Calculated properties

When the reaction O-[C4H12NSi]* + HfCp(OMe)3 → O-Hf(C5H5)(OMe)2* + [C4H12NSi]OMe (HfCp(OMe)3 = (cyclopentadienyl)trimethoxohafnium) at a full inhibitor layer of bis(dimethylamino)dimethylsilane (bound by SiMe2(NMe2)2 + H* → SiC4H12N* + C2H7N; 2.1 per nm²), less one molecule per cell, on amorphous SiO2 surface with an OH density of 4.1 nm⁻² (1.45 nm² cell, gas at 10 Pa) is calculated with transition-state theory on optB88-vdW//r2SCAN+rVV10 (remark: not checked against measurements; from a constrained structure, not a true saddle; one patch of a glass that a learned potential made; the reference layer relaxed to a lower form; the slab has a lower form; with estimated vibrations), the log10 of the net rate per site in s⁻¹ at 150 °C, ignoring competing reactions is -11.5, the log10 of the net rate per site in s⁻¹ at 250 °C, ignoring competing reactions is -10.3 and the log10 of the net rate per site in s⁻¹ at 350 °C, ignoring competing reactions is -9.5.